We ran DFT-PBE on the neutral hydrogen vacancy ($\mathrm{V_{H}}$) (site 2 of 2) in a sheet of Ca1 Cd1 H4 O4 (calculated in a cell of 20 atoms) and found that its total spin magnetic moment of the cell is 1 μ_B and its largest single-site spin moment (m$_{max}$) is 0.421 μ_B.
When a neutral Se vacancy (site 1 of 3) in a sheet of HfSSe (27-atom cell) is calculated with DFT-PBE (remark: doubtful), the total spin magnetic moment of the cell is 0.478 μ_B and the largest single-site spin moment (m$_{max}$) is 0.077 μ_B.
When the neutral gallium self-interstitial ($\mathrm{Ga_{i}}$) in wurtzite GaN (P6$_{3}$mc) (calculated in a cell of 36 atoms) is calculated with WC, the total spin magnetic moment of the cell is 0.923 μ_B and the largest single-site spin moment (m$_{max}$) is 0.112 μ_B.
We ran DFT (LDA) on the neutral oxygen vacancy ($\mathrm{V_{O}}$) (next to 1 Mg and 1 Nb) in 1:2 ordered perovskite Ba$_{3}$MgNb$_{2}$O$_{9}$ (calculated in a cell of 30 atoms) (remark: doubtful) and found that its total spin magnetic moment of the cell is 0.429 μ_B and its largest single-site spin moment (m$_{max}$) is 0.151 μ_B.
We ran vdW-DF-cx on a titanium-for-niobium substitution ($\mathrm{Ti_{Nb}}$) (site 2 of 2) in La1 Nb2 O8 Y1 (C2) (1/4 substitution) (remark: doubtful) and found that its total spin magnetic moment of the cell is 0.001 μ_B and its largest single-site spin moment (m$_{max}$) is 0.001 μ_B.
When a neutral Si vacancy in diamond cubic Si (Fd-3m) (32-atom cell) is calculated with DFT (LDA), the total spin magnetic moment of the cell is 0.001 μ_B and the largest single-site spin moment (m$_{max}$) is 0.000 μ_B.
When N substituting for O (next to 2 Mg and 2 Zn) in MgZn3O4 (Pmm2) (6.25% N) is calculated with DFT-PBEsol (remark: doubtful), the total spin magnetic moment of the cell is 0.998 μ_B and the largest single-site spin moment (m$_{max}$) is 0.380 μ_B.
We ran DFT-r2SCAN on a copper-for-zinc substitution ($\mathrm{Cu_{Zn}}$) (site 3 of 3) in ordered Mg$_{0.5}$Zn$_{0.5}$O (Cm) (doped with 16.7% copper) and found that its total spin magnetic moment of the cell is 0.999 μ_B and its largest single-site spin moment (m$_{max}$) is 0.666 μ_B.
When the neutral aluminum vacancy ($\mathrm{V_{Al}}$) (site 3 of 3) in ordered Ga$_{0.5}$Al$_{1.5}$O$_{3}$ (R3) (calculated in a cell of 70 atoms) is calculated with DFT-r2SCAN, the total spin magnetic moment of the cell is 3 μ_B and the largest single-site spin moment (m$_{max}$) is 0.504 μ_B.
We ran DFT (LDA) on Ga substituting for Pb in α-PbO (P4/nmm) (1 in 16) and found that its total spin magnetic moment of the cell is 1 μ_B and its largest single-site spin moment (m$_{max}$) is 0.173 μ_B.
We ran DFT-r2SCAN on a zinc-for-gallium substitution ($\mathrm{Zn_{Ga}}$) (site 2 of 2) in Ga2 Ge1 Mg1 N4 (I$\bar{4}$) (1/10 substitution) and found that its total spin magnetic moment of the cell is 1 μ_B and its largest single-site spin moment (m$_{max}$) is 0.130 μ_B.
When a neutral K vacancy (12-fold site) in K3Mn2Cl7 (I4/mmm) (24-atom cell) is calculated with DFT-PBE, the total spin magnetic moment of the cell is 19 μ_B and the largest single-site spin moment (m$_{max}$) is 4.179 μ_B.
We ran DFT-PBEsol on an aluminum-for-silicon substitution ($\mathrm{Al_{Si}}$) (site 3 of 4) in O2 Si1 (P1) (1/16 substitution) and found that its total spin magnetic moment of the cell is 0.999 μ_B and its largest single-site spin moment (m$_{max}$) is 0.282 μ_B.
We ran DFT-PBE on the neutral oxygen vacancy ($\mathrm{V_{O}}$) in double perovskite Ba$_{2}$LuNbO$_{6}$ (calculated in a cell of 30 atoms) (remark: doubtful) and found that its total spin magnetic moment of the cell is 0.447 μ_B and its largest single-site spin moment (m$_{max}$) is 0.071 μ_B.
When a silicon-for-gallium substitution ($\mathrm{Si_{Ga}}$) (site 5 of 8) in ordered GaSe$_{0.625}$S$_{0.375}$ (P3m1) (doped with 12.5% silicon) is calculated with PBE+D3(BJ) (remark: doubtful), the total spin magnetic moment of the cell is 0.348 μ_B and the largest single-site spin moment (m$_{max}$) is 0.061 μ_B.
We ran PBEsol+D3(BJ) on a lead-for-aluminum substitution ($\mathrm{Pb_{Al}}$) in Al1 P1 (I$\bar{4}$m2) (6.25% Pb doping, -0.8% biaxial strain in the (001) plane) and found that its total spin magnetic moment of the cell is 0.921 μ_B and its largest single-site spin moment (m$_{max}$) is 0.096 μ_B.